Computed values

InGaAs₂, gallium recoil atom, ZB with CuAu ordering, 4 As nearest neighbours, 144-atom cell, 0 K, PKA direction ~3° off [1̄1̄1̄], 68° off the nearest-neighbour bond, straight-line miss distance 2.2 Å at the In atom 3.5 Å ahead, single run at 7.57 eV by r2SCAN molecular dynamics => potential energy increase ΔU with respect to the ideal lattice after 5.19 fs 0.18 eV, potential energy increase ΔU with respect to the ideal lattice after 7.67 fs 0.35 eV, potential energy increase ΔU with respect to the ideal lattice after 12.74 fs 0.75 eV, potential energy increase ΔU with respect to the ideal lattice after 17.97 fs 1.15 eV, potential energy increase ΔU with respect to the ideal lattice after 26.13 fs 1.73 eV, potential energy increase ΔU with respect to the ideal lattice after 40.87 fs 2.85 eV
SiC (P63mc), recoiling C atom, 4H polytype, on one of the polytype's inequivalent sites, bonded to 4 Si, 192-atom cell at 0 K, kicked along [0.45 0.55 -1 0.12], 26° from pointing at a bonded neighbour, on a line that passes 0.8 Å from the C atom 3.0 Å ahead, one trajectory after a recoil of 51.4 eV by r2SCAN molecular dynamics => potential energy increase ΔU with respect to the ideal lattice after 2.35 fs 8.57 eV, potential energy increase ΔU with respect to the ideal lattice after 3.16 fs 16.12 eV, potential energy increase ΔU with respect to the ideal lattice after 4.93 fs 20.57 eV, potential energy increase ΔU with respect to the ideal lattice after 7.04 fs 10.51 eV, potential energy increase ΔU with respect to the ideal lattice after 10.71 fs 17.89 eV, potential energy increase ΔU with respect to the ideal lattice after 15.98 fs 20.34 eV
GaP (F4̄3m), phosphorus recoil atom, PKA bonded to 4 Ga, 144-atom supercell, T = 0 K, recoil about 3° off [100] and 52° from the direction to a bonded neighbor, impact parameter 1.8 Å with the Ga atom 4.2 Å ahead, single trajectory at a PKA energy of 13.1 eV by r2SCAN molecular dynamics => potential energy increase ΔU with respect to the ideal lattice after 40.29 fs 8.84 eV, potential energy increase ΔU with respect to the ideal lattice after 57.7 fs 10.84 eV, potential energy increase ΔU with respect to the ideal lattice after 89.01 fs 10.80 eV, potential energy increase ΔU with respect to the ideal lattice after 130.75 fs 10.88 eV, potential energy increase ΔU with respect to the ideal lattice after 193.36 fs 10.49 eV, potential energy increase ΔU with respect to the ideal lattice after 292.49 fs 9.90 eV
AlN (P6₃mc), aluminum recoil atom, B4 (wurtzite) structure, knock-on atom with 4 bonds to N, 192-atom box at 0 K, knock-on direction [-0.73 1 -0.27 -0.28], 43° from aiming at a first neighbour, N atom at forward distance 3.5 Å and lateral offset 1.0 Å, one simulation with 88.7 eV initial kinetic energy by r2SCAN molecular dynamics => potential energy increase ΔU with respect to the ideal lattice after 3.13 fs 6.38 eV, potential energy increase ΔU with respect to the ideal lattice after 4.96 fs 11.56 eV, potential energy increase ΔU with respect to the ideal lattice after 7.36 fs 15.89 eV, potential energy increase ΔU with respect to the ideal lattice after 10.92 fs 31.73 eV, potential energy increase ΔU with respect to the ideal lattice after 16.32 fs 33.14 eV, potential energy increase ΔU with respect to the ideal lattice after 24.09 fs 34.42 eV
GaSb (F4̄3m), antimony recoil atom, primary knock-on atom with 4 bonds to Ga, initial kinetic energy 17.2 eV, directed along [-0.08 -1 -0.75], 33° from head-on with a bonded neighbor, aimed 0.7 Å wide of the Sb atom 4.3 Å ahead, one 144-atom simulation at 0 K by PBEsol on r2SCAN geometries (remark: not checked against measurements) => trajectory maximum of E_pot − E_pot(perfect crystal) 11.37 eV
Al2O3, recoiling Al atom, corundum structure, bonded to 6 O, 190-atom cell at 0 K, kicked about 3° off [000-1], 61° from pointing at a bonded neighbour, on a line that passes 0.2 Å from the Al atom 3.8 Å ahead, one trajectory after a recoil of 15.7 eV by HSE06 on r2SCAN geometries (remark: not checked against measurements) => trajectory maximum of E_pot − E_pot(perfect crystal) 10.61 eV
BN (F-43m), recoiling N atom, bonded to 4 B, 184-atom cell at 0 K, kicked along [1 0.08 0.09], 55° from pointing at a bonded neighbour, on a line that passes 0.5 Å from the N atom 3.6 Å ahead, one trajectory after a recoil of 29.7 eV by r2SCAN molecular dynamics => potential energy increase ΔU with respect to the ideal lattice after 25.77 fs 25.94 eV, potential energy increase ΔU with respect to the ideal lattice after 39.66 fs 24.39 eV, potential energy increase ΔU with respect to the ideal lattice after 57.88 fs 20.78 eV, potential energy increase ΔU with respect to the ideal lattice after 88.25 fs 20.97 eV, potential energy increase ΔU with respect to the ideal lattice after 129.63 fs 20.89 eV
Si2N2O, recoiling N atom, sinoite structure, axes c < b < a, bonded to 3 Si, 200-atom cell at 0 K, kicked along [-0.82 0.89 1], 38° from pointing at a bonded neighbour, on a line that passes 1.0 Å from the O atom 2.5 Å ahead, one trajectory after a recoil of 20.6 eV by HSE06 on r2SCAN geometries (remark: not checked against measurements) => trajectory maximum of E_pot − E_pot(perfect crystal) 17.49 eV